Crystal & Space group & Method & E_f [eV/atom] \\
\hline
SrMnO2(SO4) & #62 & r²SCAN+U & -2.14 \\
Zn4As2Se & #81 & r²SCAN+rVV10 & -0.36 \\
Mo3Al4B2 & #12 & r2SCAN & -0.40 \\
Ni3CrTh8Si2O14 & #38 & r2SCAN & -3.24 \\
BaGa2GeTe5 & #82 & r2SCAN & -0.63 \\
HfVCrC & #129 & r2SCAN & -0.42 \\
MgOs2O6 & #136 & HSE06 & -1.40 \\
LuMoO3 & P-1 & r2SCAN & -2.91 \\
Al2MoO6 & P21/c & r²SCAN+rVV10 & -2.79 \\
Mn4Pt3Al4 & #123 & r2SCAN & -0.73 \\
CrGe2O6 & Fdd2 & r2SCAN & -1.92 \\
CsSi & I41/acd & r2SCAN & -0.15 \\
YPt2B2C & #139 & r2SCAN & -0.70 \\
Nb2Mn3Be & R-3m & PBEsol & -0.18 \\
CrRu4Ga3 & I4/mmm & r2SCAN & -0.28 \\
LiCaFeF6 & #163 & r²SCAN+U & -3.31 \\